cleavage of SiH3N(CH3)2* into SiH2N(CH3)2* and H* on CsCl-structured RuSi(110) with Ru/Si termination and 12.3 preadsorbed F per nm² (0.97 nm² surface supercell) was studied in rev-vdW-DF2 (remark: this method missed its lab check on clean surfaces' barriers; the layer has a lower arrangement that the search missed; the surface itself rearranges; counts from the reactant's rearranged layer; may include a further rebuilding of the surface; any barrier to entering the layer is left out), where its energy of the transition state relative to the gas-phase reactant equals -0.97 eV.
boron incorporated at one Al lattice site 2.9 Å beneath the NiAl(100) surface (Al-terminated) was studied in rev-vdW-DF2 (remark: this method missed its lab check on pure metals), where its segregation energy (from the like site 5.7 Å deep, negative if this site is favored) equals -0.15 eV.
Within r2SCAN with HSE06 band edges, Ga on Mg's site in MgZnO2 in Pmc21 (an ordered alloy) (remark: this method missed its lab check) is found to have a highest stable charge of 1 e and a lowest stable charge of 0.00 e.
Within rev-vdW-DF2, the reaction Al(C2H5)(Cp)* → Al(C2H5)* + (Cp)* on Al/Sc-terminated Al3Sc(111) is found to have a Al-C distance in the transition state (breaking bond) of 2.34 Å, a magnitude of the transition state's imaginary frequency (rigid slab) of 14 cm-1, a net Bader charge on the adsorbate in the transition state of -0.19 e and a zero-point correction to the forward barrier of 0.00 eV.
A Ti_B center in cubic BN in F-43m (charge -1, spin 1, about Td symmetry, nucleus: B with 4 N at 1.56 to 1.57 Å, 3.61 Å from the atom with the most spin, mean of 6 alike) was studied in r2SCAN on HSE06 geometries, where its quadrupole coupling eQVzz/h of ¹¹B equals -0.18 MHz and its net spin on the atom (in its Voronoi cell) equals 0.002 electrons.
The B_C–B_C pair in diamond (C) (charge -1, spin 1/2, about D3d symmetry, nucleus: C with 4 C at 1.54 Å, 4.25 Å from the atom with the most spin, mean of 6 alike) was studied in DD-PBE0 on HSE06 geometries, where its isotropic ¹³C hyperfine coupling a equals 0.83 MHz, its axial ¹³C hyperfine coupling b (A∥ = a + 2b) equals 0.41 MHz and its net spin on the atom (in its Voronoi cell) equals 0.002 electrons.
oxygen interstitial near the interface between orthorhombic Hf0.5Zr0.5O2(100) and amorphous SiO2 (0.4 Å into the orthorhombic Hf0.5Zr0.5O2 from interface 2, bonded to 1 Hf + 1 Si + 1 Zr at charge +2, bonded to 1 Hf + 1 Si + 1 Zr at charge -2) was studied in TASK (remark: one site in one model; a metastable level in HSE06; the defect moves or rebonds away from this site; the same calculation in HSE06 missed its lab check), where its transition level above valence band of orthorhombic Hf0.5Zr0.5O2 (0/-1) equals 2.58 eV and its transition level above valence band of orthorhombic Hf0.5Zr0.5O2 (-1/-2) equals 0.81 eV.
Within r2SCAN on r2SCAN+rVV10 geometries, a surface N atom (bonded to 3 Ga, and to Al of the adsorbate; 0.1 Å above the adsorbate-free surface's top heavy atom; one of 2 alike) beside reacted AlMe3 (split into CH3Al (on Ga and N) and 2 × CH3 (on Ga)) on bare GaN(10-10) (coverage 1.01 per nm²) (remark: other products may be lower) is found to have a Bader charge of N (ground state) of -1.84 e and a Bader charge of N (with the core hole, counting its charge) of -1.47 e.
An unsupported (001) film with a thickness of 0.59 nm, made of tetragonal TaAs (tantalum arsenide) in I41md (non-symmetric slab, 4 layers of atoms, tantalum-terminated upper face decorated with ordered fluorine adatoms (8.4 nm⁻²), at 300 K, current parallel to the less resistive <100> axis in the film plane) was studied in PBEsol + non-self-consistent spin-orbit coupling on rescaled r2SCAN geometries (remark: not checked against measurements), where its ballistic conductance per width (Fermi level shifted by -0.2 eV) equals 3.96 G₀/nm, its ballistic conductance per width (Fermi level shifted by -0.1 eV) equals 4.14 G₀/nm, its ballistic conductance per width (Fermi level shifted by +0.1 eV) equals 4.44 G₀/nm and its ballistic conductance per width (Fermi level shifted by +0.2 eV) equals 4.01 G₀/nm.
Within LAK on r2SCAN geometries, an O atom (bonded to 2 In and 1 Ga at 1.83 to 2.16 Å) in amorphous oxide of In and Ga in the atomic ratio 2:1 (melt-quench model no. 5, without defects) (remark: such values missed their lab check; a learned potential made the glass) is found to have a quadrupole coupling C_Q of ¹⁷O of 4.89 MHz.
Within HSE, Tc on In's site in bixbyite In2O3 in Ia-3 (on the In site with 6 O neighbours at a mean 2.18 Å, net spin 2 μB at charge +2 and 3 μB at charge +1, in a metastable form at charge +2) (remark: the host also self-traps holes; such barriers missed their lab check, and real ones can be far lower) is found to have a Marcus capture barrier (hole capture at charge +1) of 0.00 eV.
An F atom (bonded to Ti, and to Ir of the surface; F-Ti 1.93 Å, F-surface Ir 2.14 Å) of intact adsorbed TiF4 on (2×2)-O_fcc/Ir(111) at θ_O = 0.25 (surface coverage 0.98 nm⁻²) was studied in r2SCAN on r2SCAN+rVV10 geometries (remark: partly dissociated, with a bond stretched by over 18%; a bond of the surface opens), where its Bader charge of F (ground state) equals -0.67 e, its Bader charge of F (with the core hole, counting its charge) equals -0.03 e and its adsorbate's gain of Bader electrons with the core hole (which overstates the charge transfer) equals 0.45.